First-principles data

Formula	Symmetry	System	Method	Remark	Result
Cl2 Zn1	R-3m, no. 166	-	r2SCAN+rVV10	-	calculated E_g^dir 4.937 eV
In2 Se1 Te1	P63mc, no. 186	-	HSE06+D3	without LO-TO splitting	highest Γ-point phonon frequency 216 cm^-1
CrPt4	P-1	-	DFT (r2SCAN)	-	N(E) within ~0.4 eV of E_F 1.115 states/eV per atom; max. atomic spin moment m_s 2.865 μ_B
N1 Ni6	P-31m, no. 162	-	TM	doubtful: it includes the strain energy of another functional's geometry	heat of formation 0.05 eV per atom
B1 Ga2 In1 Sb4	P-4m2, no. 115	-	DFT (PBEsol)	-	lowest zone-centre optic mode frequency (negative when imaginary) 34.96 cm^-1
Mo2 Se5 Te1 Zr1	P3m1, no. 156	-	DFT-LDA	doubtful: it includes the strain energy of another functional's geometry	heat of formation -0.66 eV per atom
Au1 Br5 C3 Cl1 N1	P21/m, no. 11	-	rVV10	doubtful: the cell's symmetry or starting geometry may have kept it from a lower structure	calculated E_g^dir 2.156 eV
Nb2 S1 Se1 Te2	P3m1, no. 156	-	r2SCAN+D3(BJ)	-	heat of formation -0.81 eV per atom
C15 UAl2	-	-	DFT (r2SCAN)	-	N(E) within ~0.2 eV of E_F 1.433 states/eV per atom; spin polarization ratio near the Fermi energy 59.52 %; max. atomic spin moment m_s 2.413 μ_B
Al1 Bi1 S1	Cmc21, no. 36	(001) biaxial strain, ε = -2%	DFT (r2SCAN)	-	a-axis length 3.383 Å; b lattice parameter 15.11 Å; c-axis lattice parameter 6.282 Å; crystal density 5.544 g/cm3; mean nearest-neighbour (NN) spacing 2.419 Å; shortest bond length from Al to its first coordination sphere 2.261 Å
S4 Sn1 Zr1	P-4m2, no. 115	uniaxially strained by -3% along [001]	DFT (PBEsol)	-	mean atomic volume 22.7 Å^3/atom
Ba1 F1 Ge1 Sc1	P4/nmm, no. 129	-	GLLB-SC	doubtful	orientationally averaged effective hole mass (harmonic average) 3.354 m_e
Ag1 Ir2 Ru4	Imm2, no. 44	pressure: 2 GPa	DFT (PBEsol)	-	mean atomic volume 13.9 Å^3/atom
Cl10 Li1 Na1 Sn4	I422, no. 97	pressure: 6 GPa	HSE06@PBE	-	calculated E_g^dir 3.479 eV
Ca1 Ge1 Te2	P4/mmm, no. 123	-	DFT (PBEsol)	-	calculated E_g^dir 0.695 eV
Li1 Na1 Se2 Zn1	P3m1, no. 156	-	DFT (PBEsol)	-	electron effective mass m* 0.13 m_e